crystal & symmetry & system & theory & result \\
\hline
Nb3B2 & #127 & +1% uniaxial strain along [110] & r²SCAN & density of states within about 0.2 eV of the Fermi level 0.251 states/eV per atom; energy relative to the unstrained cell 1.492 meV/atom; uniaxial stress, positive in tension 3.933 GPa \\
AlAgSiSe4 & #82 & - & DSH+SOC & calculated smallest direct gap 3.616 eV \\